First-principles data

Task: estimate the r2SCAN result for the tetragonal CaCuO2(112) surface [P4/mmm] (remark: may be polar).
Answer: E_surf 1.8 J m⁻²

Q: What does HSE06 give for monoclinic MgBe4Se2S3 [C2]?
A: The N_v*K* for holes (HSE06) is 1.0, the HSE06 hole effective mass along the lightest direction is 0.63 mₑ, the HSE06 hole effective mass along the heaviest direction is 1.29 mₑ, the minimum same-k energy spacing between the topmost valence band and the next near the valence band maximum in HSE06 is 0.05 eV, the assured p-type complexity factor at the HSE06 level is 1.0 and the assured hole density-of-states effective mass (HSE06) is 0.88 mₑ.